Computed values

orthorhombic intermetallic CaMgAg2Zn [F222] was studied in hybrid DFT (HSE06), where its calculated band-gap energy equals 0.00 eV.
Within PBEsol+DMFT, monoclinic intermetallic MnRh2 [C2/m] (constrained to the MnPd2 lattice) is found to have a calculated band-gap energy of 0.00 eV.
rhombohedral intermetallic Sc2Co3Ga [R-3m] (-1% strain applied along the [1-100] axis) was studied in hybrid DFT (HSE06), where its calculated band-gap energy equals 0.00 eV.
rhombohedral magnesium zinc sulfide (MgZnS2) [R3m] (under biaxial strain of -1.5% in the (0001) plane) was studied in PBEsol+D3(BJ), where its calculated band-gap energy equals 2.64 eV.
NbIrZn [Cmcm] was studied in BEEF-vdW, where its calculated band-gap energy equals 0.00 eV.
rhombohedral AlAsSZn [R3m] (under biaxial strain of -3.6% in the (0001) plane) was studied in hybrid DFT (HSE06), where its calculated band-gap energy equals 2.21 eV.
In6AlP7 [I-4m2] was studied in DFT (r2SCAN), where its calculated band-gap energy equals 1.31 eV.
trigonal strontium lanthanum silver arsenide (SrLaAg2As2) [P-3m1] (constrained to the SrLaAg2Sb2 lattice) was studied in DFT-LDA, where its calculated band-gap energy equals 0.00 eV.
trigonal As3Ga2In4Sb3 [P3m1] was studied in DFT (PBEsol), where its calculated band-gap energy equals 0.00 eV.
cubic GeO8Zr3 [P-43m] was studied in PBE0, where its calculated band-gap energy equals 6.47 eV.
monoclinic P3SbSi2Zn2 [C2] was studied in mTASK, where its calculated band-gap energy equals 1.84 eV.
hexagonal titanium palladium indium carbide (Ti4PdInC2) [P-6m2] was studied in SCAN, where its calculated band-gap energy equals 0.00 eV.
Within hybrid DFT (HSE06), cubic intermetallic HfIrBi [F-43m] (constrained to the HfCoBi lattice) is found to have a calculated band-gap energy of 1.31 eV.
Within LAK, tetragonal barium silver nitride (BaAgN2) [P4/mmm] (constrained to the BaAgO2 lattice) is found to have a calculated band-gap energy of 0.00 eV.
Within DFT (PBEsol), orthorhombic potassium sodium gold oxide (KNa2AuO2) [Pnnm] is found to have a calculated band-gap energy of 2.08 eV.
TlScF6 [R-3] (+3.6% uniaxial strain along [0001], other dimensions held) was studied in hybrid DFT (HSE06), where its calculated band-gap energy equals 6.06 eV.